Computed values

1. Hf6NiTe2(11-21) surface (space group P-62m), no spin: r2SCAN meta-GGA specific surface energy 1.60 J m⁻²
2. Sn2OF5(11-2) surface (space group C2/m): r²SCAN+rVV10 specific surface energy 0.57 J m⁻²
3. Pd2CuBe(110) surface (space group P4/mmm): r2SCAN meta-GGA specific surface energy 1.76 J m⁻²
4. AgAl3As2Te2(010) surface (space group Fmm2): r2SCAN meta-GGA specific surface energy 0.63 J m⁻²
5. ScCu3Al2(10-12) surface (space group P6_3/mmc): r2SCAN meta-GGA specific surface energy 1.70 J m⁻²
6. AgBiP2Se6 (space group R-3), (0001) surface: r²SCAN+rVV10 specific surface energy 0.14 J m⁻²
7. pyrochlore Cd2Ta2O7(111) surface: r2SCAN meta-GGA (remark: may be polar) specific surface energy 2.01 J m⁻²
8. Al2(CN2)3 (space group R-3c), (01-12) surface: r2SCAN meta-GGA specific surface energy 0.54 J m⁻²
9. SrPtIn4(021) surface (space group Cmcm): r2SCAN meta-GGA specific surface energy 0.82 J m⁻²
10. Nb3C(100) surface (space group Pmmn): r2SCAN meta-GGA specific surface energy 2.48 J m⁻²
11. Ca3SbN(10-10) surface (space group P6_3/mmc): r²SCAN+rVV10 specific surface energy 0.99 J m⁻²
12. Zr3SnO8(021) surface (space group P2): DFT (PBEsol) specific surface energy 1.41 J m⁻²